At the PET-MAD-S 1.6 (machine-learned potential) level, PbMg2Se3 [P-3m1] shows a lowest optical phonon at the zone centre (negative if imaginary) of 57.31 cm⁻¹.
At the PBE level, ordered Cs1.5K0.5AgSb [Pm, no. 6] shows a lowest optical phonon at the zone centre (negative if imaginary) of 33.88 cm⁻¹.
At the PET-OMat-S (machine-learned potential) level, Lu2Ru3Si5 [Ibam] shows a lowest optical phonon at the zone centre (negative if imaginary) of 68.94 cm⁻¹.
At the PET-MAD-S 1.6 (machine-learned potential) level, ordered PbHf0.5Ti0.5O3 [Pmm2, no. 25] ((001) biaxial strain, ε = +0.5%) shows a lowest optical phonon at the zone centre (negative if imaginary) of -68.29 cm⁻¹.
At the PET-OMat-S (machine-learned potential) level, NiSbS4 [P2/m, no. 10] (remark: doubtful: it relaxed to a cell whose proportions differ from the given one's by over 8%) shows a lowest optical phonon at the zone centre (negative if imaginary) of 100.5 cm⁻¹.
At the MACE-MPA-0 (machine-learned potential) level, Mo3Fe3Sn2 [Amm2, no. 38] shows a lowest optical phonon at the zone centre (negative if imaginary) of 31.90 cm⁻¹.
At the PBEsol level, RuPd [P4/mmm] shows a lowest optical phonon at the zone centre (negative if imaginary) of 164.8 cm⁻¹.
At the PET-MAD-S 1.6+D3(BJ) (machine-learned potential) level, an isolated sheet of PtSe2 (constrained to the PtS2 lattice) shows a lowest optical phonon at the zone centre (negative if imaginary) of 160.3 cm⁻¹.
According to LDA, In2AlAs2Sb [P3m1, no. 156] (at 2 GPa) has a lowest optical phonon at the zone centre (negative if imaginary) of 32.02 cm⁻¹.
At the SevenNet-0 (machine-learned potential) level, lambda-LaBO3 (at 1.5 GPa) shows a lowest optical phonon at the zone centre (negative if imaginary) of 86.69 cm⁻¹.
At the PBEsol level, Ge5Si [Imm2, no. 44] ((001) biaxial strain, ε = +1.5%) shows a lowest optical phonon at the zone centre (negative if imaginary) of 77.32 cm⁻¹.
At the PET-OMat-S (machine-learned potential) level, CoIr3Ge2Si2 [P4mm, no. 99] shows a lowest optical phonon at the zone centre (negative if imaginary) of -91.56 cm⁻¹.